Relaxed structures from a DFT study of Be on Si's site at the Lomer edge dislocation in Si (Fd-3m)

They can include metastable forms and reference structures, such as a clean host or a free molecule. Learned potentials proposed many of the starting structures, and made any amorphous part.

The defect in the dipole's cell (BeSi559, charge +2), relaxed in r2SCAN:
560
Lattice="19.118 -19.3038 -1.9265 19.1181 19.3038 1.9234 0 0 15.3992" pbc="T T T"
Si 19.122 -17.244 -0.003
Si 21.163 -15.87 -0.005
Si 17.279 -15.847 -0.005
Si 15.878 -11.684 -0.003
Si 19.612 -11.748 -0.004
Si 23.459 -11.74 -0.003
Si 12.1 -11.567 -0.002
Si 21.539 -10.355 -0.003
Si 25.444 -10.38 -0.002
Si 10.187 -10.273 -0.001
Si 14.029 -10.302 -0.002
Si 17.77 -10.322 -0.003
Si 8.272 -6.455 -0.001
Si 12.117 -6.458 -0.001
Si 15.822 -6.308 -0.003
Si 19.533 -6.194 -0.003
Si 23.398 -6.179 -0.002
Si 27.353 -6.053 -0.003
Si 31.275 -6.051 -0.003
Si 10.195 -5.223 -0.001
Si 6.488 -5.003 0
Si 13.903 -5.009 -0.001
Si 17.583 -4.814 -0.001
Si 21.404 -4.809 -0.001
Si 25.294 -4.757 -0.003
Si 33.331 -4.747 -0.002
Si 29.315 -4.592 -0.003
Si 9.007 -1.228 -0.001
Si 11.391 -1.229 0.001
Si 5.404 -0.752 0.001
Si 14.996 -0.754 0.002
Si 1.524 -0.7 0.002
Si 18.88 -0.701 0.006
Si 22.772 -0.655 0.013
Si 35.875 -0.664 0.001
Si 26.71 -0.604 -0.038
Si 31.929 -0.546 0.002
Si 18.815 -18.593 1.921
Si 17.542 -14.496 1.917
Si 21.372 -14.501 1.919
Si 19.501 -13.118 1.918
Si 23.38 -13.143 1.92
Si 15.786 -13.002 1.916
Si 10.192 -8.994 1.925
Si 14.039 -9.014 1.921
Si 17.777 -8.984 1.921
Si 21.545 -8.964 1.921
Si 25.447 -8.946 1.922
Si 29.315 -8.94 1.922
Si 8.26 -7.727 1.925
Si 12.127 -7.732 1.923
Si 15.887 -7.624 1.922
Si 19.626 -7.564 1.922
Si 23.467 -7.581 1.922
Si 27.376 -7.499 1.923
Si 10.196 -3.98 1.924
Si 6.587 -3.704 1.925
Si 13.807 -3.708 1.923
Si 17.395 -3.456 1.922
Si 21.231 -3.436 1.923
Si 25.181 -3.36 1.923
Si 33.451 -3.348 1.923
Si 29.312 -3.133 1.923
Si 8.51 -2.461 1.923
Si 11.886 -2.465 1.925
Si 4.981 -2.084 1.924
Si 15.415 -2.09 1.924
Si 19.217 -2.055 1.925
Si 23.084 -2.03 1.924
Si 35.55 -2.023 1.921
Si 27.075 -1.916 1.924
Si 31.551 -1.906 1.922
Si 7.933 1.903 1.923
Si 12.48 1.902 1.925
Si 3.906 2.027 1.923
Si 16.529 2.028 1.925
Si 20.488 2.064 1.925
Si 24.511 2.105 1.925
Be 27.454 2.082 1.924
Si 34.364 2.108 1.92
Si 30.713 2.506 1.922
Si 10.205 3.114 1.924
Si 6.026 3.344 1.923
Si 14.392 3.343 1.925
Si 18.403 3.434 1.926
Si 22.359 3.47 1.926
Si 32.713 3.723 1.92
Si 26.135 3.896 1.924
Si 28.822 3.926 1.923
Si 8.257 7.476 1.924
Si 12.139 7.476 1.924
Si 16.052 7.564 1.925
Si 19.896 7.56 1.926
Si 23.621 7.638 1.925
Si 27.373 7.768 1.923
Si 10.197 8.915 1.924
Si 14.067 8.925 1.924
Si 17.967 8.953 1.925
Si 21.729 8.995 1.925
Si 25.456 9.036 1.924
Si 23.679 13.014 1.925
Si 16.109 13.133 1.924
Si 19.974 13.117 1.925
Si 18.104 14.501 1.924
Si 21.919 14.503 1.924
Si 19.178 -17.252 3.845
Si 17.357 -15.85 3.844
Si 21.195 -15.87 3.844
Si 15.874 -11.688 3.841
Si 19.61 -11.749 3.843
Si 23.458 -11.741 3.845
Si 12.088 -11.585 3.83
Si 21.538 -10.356 3.845
Si 25.444 -10.381 3.846
Si 14.018 -10.314 3.836
Si 17.766 -10.325 3.843
Si 12.117 -6.459 3.848
Si 15.823 -6.308 3.846
Si 19.533 -6.195 3.847
Si 23.398 -6.179 3.848
Si 27.353 -6.053 3.849
Si 31.276 -6.051 3.848
Si 10.196 -5.223 3.849
Si 6.488 -5.003 3.85
Si 13.903 -5.009 3.848
Si 17.584 -4.815 3.848
Si 21.404 -4.81 3.847
Si 25.294 -4.757 3.849
Si 33.331 -4.747 3.848
Si 29.315 -4.592 3.849
Si 9.008 -1.227 3.847
Si 11.391 -1.229 3.848
Si 5.404 -0.752 3.848
Si 14.996 -0.754 3.846
Si 1.523 -0.699 3.846
Si 18.88 -0.702 3.843
Si 22.772 -0.655 3.835
Si 35.875 -0.664 3.842
Si 31.929 -0.546 3.843
Si 7.54 0.555 3.848
Si 12.861 0.552 3.849
Si 3.586 0.674 3.847
Si 16.818 0.67 3.849
Si 34.049 0.756 3.846
Si 28.081 1.239 3.837
Si 10.2 4.571 3.849
Si 6.16 4.74 3.847
Si 14.24 4.737 3.849
Si 18.148 4.8 3.847
Si 21.982 4.805 3.846
Si 32.972 5.012 3.837
Si 29.222 5.198 3.823
Si 8.23 6.029 3.848
Si 12.169 6.028 3.848
Si 16.136 6.159 3.847
Si 20.014 6.185 3.844
Si 23.705 6.328 3.849
Si 31.166 6.431 3.823
Si 17.961 10.345 3.85
Si 14.063 10.36 3.849
Si 16.039 11.729 3.849
Si 19.878 11.748 3.85
Si 23.608 11.702 3.849
Si 12.134 11.807 3.849
Si 18.283 15.873 3.849
Si 22.115 15.858 3.849
Si 20.294 17.259 3.847
Si 10.199 -10.258 3.86
Si 8.273 -6.455 3.851
Si 26.71 -0.603 3.885
Si 20.713 0.704 3.85
Si 24.629 0.736 3.866
Si 30.435 1.22 3.86
Si 25.646 5.06 3.877
Si 27.39 6.551 3.892
Si 21.726 10.331 3.851
Si 25.453 10.316 3.851
Si 18.828 -18.592 5.771
Si 17.563 -14.494 5.769
Si 21.383 -14.5 5.77
Si 19.514 -13.115 5.77
Si 23.386 -13.141 5.771
Si 15.808 -12.997 5.769
Si 10.199 -8.986 5.784
Si 14.036 -9.021 5.764
Si 17.775 -8.987 5.769
Si 21.543 -8.966 5.77
Si 25.446 -8.947 5.772
Si 29.315 -8.941 5.772
Si 8.261 -7.727 5.777
Si 12.133 -7.727 5.777
Si 15.884 -7.629 5.768
Si 19.624 -7.566 5.771
Si 23.465 -7.583 5.772
Si 27.376 -7.501 5.773
Si 10.197 -3.978 5.773
Si 6.586 -3.702 5.774
Si 13.809 -3.705 5.77
Si 17.396 -3.454 5.77
Si 21.233 -3.429 5.767
Si 25.17 -3.37 5.782
Si 33.451 -3.346 5.771
Si 29.318 -3.141 5.781
Si 8.51 -2.46 5.772
Si 11.886 -2.462 5.773
Si 4.981 -2.082 5.773
Si 15.415 -2.086 5.772
Si 19.217 -2.049 5.771
Si 23.086 -2.017 5.767
Si 35.55 -2.018 5.769
Si 27.076 -1.947 5.795
Si 31.55 -1.9 5.771
Si 7.937 1.902 5.772
Si 12.46 1.899 5.773
Si 3.927 2.025 5.772
Si 16.469 2.021 5.773
Si 20.333 2.047 5.772
Si 24.137 2.087 5.773
Si 34.492 2.09 5.768
Si 27.615 2.437 5.777
Si 30.971 2.471 5.762
Si 10.198 3.112 5.773
Si 6.036 3.344 5.772
Si 14.361 3.341 5.774
Si 18.318 3.431 5.774
Si 22.152 3.448 5.774
Si 25.725 3.722 5.781
Si 32.891 3.715 5.766
Si 29.276 3.982 5.771
Si 8.256 7.475 5.773
Si 12.139 7.475 5.773
Si 16.052 7.562 5.773
Si 19.898 7.556 5.771
Si 23.624 7.634 5.78
Si 27.379 7.805 5.811
Si 10.197 8.915 5.773
Si 14.067 8.924 5.773
Si 17.969 8.95 5.772
Si 21.732 8.992 5.775
Si 25.447 9.046 5.785
Si 23.679 13.013 5.775
Si 16.109 13.133 5.774
Si 19.973 13.117 5.775
Si 18.104 14.501 5.774
Si 21.919 14.503 5.774
Si 19.185 -17.252 7.697
Si 21.2 -15.869 7.695
Si 17.367 -15.848 7.695
Si 15.883 -11.685 7.697
Si 19.616 -11.748 7.695
Si 23.461 -11.741 7.696
Si 12.116 -11.56 7.698
Si 21.54 -10.356 7.696
Si 25.444 -10.381 7.697
Si 10.193 -10.278 7.699
Si 14.039 -10.295 7.698
Si 17.773 -10.322 7.697
Si 8.274 -6.45 7.699
Si 12.123 -6.45 7.698
Si 15.819 -6.314 7.695
Si 19.532 -6.194 7.694
Si 23.392 -6.185 7.7
Si 27.351 -6.056 7.699
Si 31.277 -6.055 7.7
Si 10.198 -5.22 7.698
Si 6.488 -5 7.698
Si 13.908 -5.003 7.697
Si 17.58 -4.817 7.696
Si 21.403 -4.806 7.694
Si 25.286 -4.766 7.702
Si 33.331 -4.747 7.696
Si 29.316 -4.598 7.701
Si 9.007 -1.229 7.698
Si 11.389 -1.231 7.699
Si 5.408 -0.753 7.699
Si 14.985 -0.758 7.698
Si 1.532 -0.701 7.698
Si 18.86 -0.71 7.698
Si 22.738 -0.673 7.698
Si 35.889 -0.668 7.696
Si 26.675 -0.572 7.701
Si 31.946 -0.551 7.697
Si 7.542 0.555 7.698
Si 12.853 0.553 7.699
Si 3.592 0.675 7.697
Si 16.801 0.671 7.7
Si 20.679 0.706 7.7
Si 24.553 0.756 7.701
Si 34.074 0.761 7.696
Si 28.115 1.23 7.706
Si 30.492 1.243 7.696
Si 10.197 4.57 7.698
Si 6.164 4.74 7.697
Si 14.229 4.737 7.699
Si 18.126 4.802 7.699
Si 21.941 4.808 7.698
Si 25.61 5.028 7.7
Si 33.001 5.017 7.692
Si 29.298 5.229 7.695
Si 8.231 6.029 7.698
Si 12.163 6.029 7.698
Si 16.124 6.162 7.699
Si 19.992 6.191 7.699
Si 23.687 6.316 7.702
Si 27.39 6.485 7.703
Si 31.215 6.468 7.695
Si 17.962 10.343 7.698
Si 21.725 10.33 7.701
Si 25.449 10.322 7.709
Si 14.063 10.358 7.698
Si 16.04 11.728 7.698
Si 19.877 11.748 7.699
Si 23.604 11.706 7.703
Si 12.134 11.805 7.699
Si 18.282 15.875 7.697
Si 22.113 15.862 7.697
Si 20.293 17.264 7.695
Si 18.828 -18.592 9.622
Si 17.563 -14.494 9.622
Si 21.383 -14.5 9.622
Si 19.514 -13.114 9.621
Si 23.386 -13.141 9.622
Si 15.808 -12.997 9.623
Si 10.2 -8.985 9.614
Si 14.037 -9.019 9.63
Si 17.777 -8.984 9.623
Si 21.541 -8.968 9.623
Si 25.445 -8.949 9.623
Si 29.315 -8.943 9.623
Si 8.261 -7.726 9.621
Si 12.134 -7.725 9.62
Si 15.885 -7.626 9.627
Si 19.626 -7.561 9.623
Si 23.462 -7.588 9.623
Si 27.375 -7.503 9.623
Si 10.196 -3.978 9.624
Si 6.586 -3.703 9.625
Si 13.807 -3.707 9.624
Si 17.389 -3.458 9.621
Si 21.222 -3.439 9.622
Si 25.166 -3.363 9.622
Si 33.454 -3.349 9.622
Si 29.313 -3.132 9.622
Si 8.509 -2.461 9.623
Si 11.885 -2.463 9.625
Si 4.982 -2.082 9.624
Si 15.411 -2.086 9.625
Si 19.209 -2.054 9.623
Si 23.07 -2.028 9.623
Si 35.554 -2.02 9.621
Si 27.062 -1.919 9.623
Si 31.556 -1.903 9.622
Si 7.938 1.902 9.623
Si 12.456 1.899 9.624
Si 3.931 2.025 9.623
Si 16.461 2.021 9.625
Si 20.321 2.048 9.624
Si 24.119 2.09 9.624
Si 34.503 2.092 9.62
Si 27.616 2.461 9.623
Si 30.989 2.473 9.622
Si 10.197 3.112 9.624
Si 6.038 3.345 9.622
Si 14.355 3.342 9.625
Si 18.308 3.433 9.626
Si 22.137 3.454 9.626
Si 25.709 3.725 9.624
Si 32.906 3.721 9.621
Si 29.297 3.986 9.622
Si 8.256 7.475 9.624
Si 12.137 7.474 9.624
Si 16.048 7.563 9.625
Si 19.889 7.56 9.625
Si 23.612 7.63 9.625
Si 27.378 7.76 9.623
Si 10.197 8.914 9.624
Si 14.065 8.924 9.624
Si 17.963 8.953 9.625
Si 21.726 8.993 9.625
Si 25.453 9.025 9.624
Si 23.675 13.021 9.623
Si 16.109 13.132 9.623
Si 19.973 13.118 9.624
Si 18.103 14.503 9.622
Si 21.915 14.509 9.622
Si 19.178 -17.252 11.548
Si 17.358 -15.85 11.547
Si 21.195 -15.87 11.546
Si 19.61 -11.749 11.548
Si 23.458 -11.741 11.548
Si 21.537 -10.357 11.549
Si 25.443 -10.382 11.548
Si 10.2 -10.258 11.538
Si 17.767 -10.324 11.548
Si 8.273 -6.454 11.548
Si 12.117 -6.458 11.549
Si 15.824 -6.306 11.549
Si 19.534 -6.191 11.55
Si 23.393 -6.184 11.545
Si 27.352 -6.055 11.546
Si 31.277 -6.054 11.545
Si 10.196 -5.222 11.548
Si 6.488 -5.003 11.549
Si 13.903 -5.008 11.55
Si 25.287 -4.765 11.543
Si 33.33 -4.746 11.548
Si 29.317 -4.597 11.543
Si 9.007 -1.229 11.548
Si 5.408 -0.753 11.55
Si 14.986 -0.757 11.55
Si 1.532 -0.701 11.55
Si 18.859 -0.71 11.549
Si 22.738 -0.673 11.549
Si 35.889 -0.668 11.547
Si 26.675 -0.572 11.545
Si 31.946 -0.551 11.547
Si 7.542 0.555 11.548
Si 3.592 0.675 11.548
Si 20.679 0.706 11.55
Si 24.553 0.755 11.547
Si 34.074 0.761 11.545
Si 28.115 1.23 11.539
Si 30.493 1.243 11.549
Si 10.197 4.57 11.549
Si 6.164 4.74 11.548
Si 25.61 5.028 11.548
Si 33.001 5.017 11.55
Si 29.298 5.229 11.55
Si 8.231 6.029 11.549
Si 12.163 6.029 11.55
Si 23.687 6.316 11.549
Si 27.39 6.485 11.543
Si 31.215 6.468 11.548
Si 21.725 10.331 11.55
Si 25.449 10.323 11.538
Si 14.065 10.356 11.55
Si 19.876 11.749 11.55
Si 23.604 11.707 11.544
Si 12.136 11.802 11.549
Si 18.285 15.873 11.549
Si 22.115 15.861 11.55
Si 20.296 17.262 11.547
Si 15.875 -11.687 11.55
Si 12.089 -11.584 11.565
Si 14.019 -10.313 11.558
Si 17.584 -4.811 11.55
Si 21.404 -4.805 11.552
Si 11.389 -1.231 11.55
Si 12.853 0.553 11.55
Si 16.802 0.671 11.551
Si 14.229 4.737 11.551
Si 18.126 4.802 11.552
Si 21.941 4.808 11.553
Si 16.124 6.162 11.551
Si 19.992 6.191 11.552
Si 17.961 10.344 11.551
Si 16.039 11.729 11.55
Si 27.379 7.806 13.434
Si 18.815 -18.594 13.471
Si 17.542 -14.496 13.474
Si 21.372 -14.501 13.472
Si 19.501 -13.118 13.473
Si 23.38 -13.143 13.472
Si 15.787 -13.001 13.476
Si 10.192 -8.993 13.473
Si 14.039 -9.014 13.473
Si 17.776 -8.984 13.471
Si 21.544 -8.964 13.472
Si 25.446 -8.947 13.472
Si 29.315 -8.94 13.472
Si 8.26 -7.727 13.473
Si 12.127 -7.732 13.474
Si 15.887 -7.624 13.473
Si 19.625 -7.564 13.473
Si 23.466 -7.582 13.472
Si 27.376 -7.5 13.472
Si 10.197 -3.979 13.474
Si 6.586 -3.703 13.475
Si 13.808 -3.706 13.474
Si 17.397 -3.452 13.475
Si 21.233 -3.428 13.479
Si 25.17 -3.37 13.463
Si 33.45 -3.345 13.474
Si 29.318 -3.14 13.464
Si 8.509 -2.461 13.473
Si 11.886 -2.463 13.475
Si 4.981 -2.083 13.474
Si 15.415 -2.086 13.476
Si 19.218 -2.047 13.479
Si 23.087 -2.016 13.48
Si 35.55 -2.018 13.473
Si 27.076 -1.947 13.451
Si 31.55 -1.9 13.473
Si 7.937 1.902 13.474
Si 12.46 1.899 13.476
Si 3.928 2.025 13.474
Si 16.469 2.021 13.477
Si 20.333 2.046 13.477
Si 24.137 2.087 13.476
Si 34.492 2.09 13.473
Si 27.616 2.436 13.469
Si 30.972 2.471 13.482
Si 10.198 3.111 13.475
Si 6.036 3.344 13.473
Si 14.361 3.341 13.476
Si 18.318 3.431 13.477
Si 22.152 3.447 13.477
Si 25.726 3.721 13.467
Si 32.892 3.716 13.475
Si 29.276 3.981 13.474
Si 8.256 7.475 13.474
Si 12.139 7.474 13.475
Si 16.053 7.562 13.477
Si 19.899 7.556 13.479
Si 23.624 7.634 13.47
Si 10.197 8.914 13.475
Si 14.068 8.923 13.476
Si 17.969 8.95 13.478
Si 21.732 8.992 13.475
Si 25.447 9.046 13.461
Si 23.679 13.014 13.473
Si 16.109 13.134 13.475
Si 19.973 13.119 13.475
Si 18.103 14.503 13.475
Si 21.919 14.505 13.474
Si 7.54 0.555 15.398
Si 12.861 0.552 15.4
Si 3.586 0.674 15.397
Si 16.818 0.67 15.401
Si 20.713 0.705 15.4
Si 24.63 0.736 15.383
Si 34.049 0.756 15.394
Si 28.081 1.238 15.41
Si 30.435 1.22 15.385
Si 10.2 4.571 15.399
Si 6.161 4.74 15.398
Si 14.24 4.737 15.401
Si 18.148 4.8 15.404
Si 21.981 4.805 15.405
Si 32.973 5.013 15.403
Si 25.646 5.06 15.371
Si 29.222 5.199 15.422
Si 8.23 6.029 15.399
Si 12.169 6.028 15.4
Si 16.137 6.159 15.403
Si 20.015 6.185 15.407
Si 23.705 6.327 15.4
Si 31.166 6.431 15.42
Si 27.39 6.551 15.353
Si 17.962 10.345 15.4
Si 21.726 10.331 15.399
Si 25.453 10.316 15.396
Si 14.064 10.359 15.399
Si 16.04 11.729 15.399
Si 19.878 11.749 15.399
Si 23.608 11.702 15.398
Si 12.134 11.806 15.398
Si 18.282 15.876 15.4
Si 22.114 15.86 15.4
Si 20.294 17.262 15.398
